Simulation summary

When the (210) face of monoclinic CeSn3O8 [P2/c] is calculated with r2SCAN, the surface energy per unit area is 1.29 J/m². When the (104) face of tetragonal Ba2CdS2F2 [P42/nmc] is calculated with r2SCAN, the surface energy per unit area is 0.51 J/m².